Simulation summary

- BiY3P2 (space group P-3m1, trigonal): r2SCAN+rVV10 Y-4d N(EF) per eV per Y atom 0.31, Bi-6s N(EF) per eV per Bi atom 0.002, Bi-6p N(EF) per eV per Bi atom 0.42, P-3p N(EF) per eV per P atom 0.057
- NpGdRa2O6 (space group Fm-3m, cubic): r2SCAN+U computed lowest direct bandgap 1.59 eV, computed band gap in the presence of spin-orbit coupling 1.37 eV